Calculated properties

At the r2SCAN level, Y9Pd6H in R3 shows a volume of 23.0 Å³ per atom. At the r2SCAN level, monoclinic O₁₄PdPt₃Sc₄ in C2/m shows a volume of 10.9 Å³ per atom. According to r2SCAN, orthorhombic MnN₃Ni₈Zn₃ in Pmmm has a volume of 10.5 Å³ per atom. At the r2SCAN+rVV10 level, rhombohedral Bi₄Cs₂SeTi₃ in R3̄m (spin-unpolarized) shows a volume of 30.3 Å³ per atom.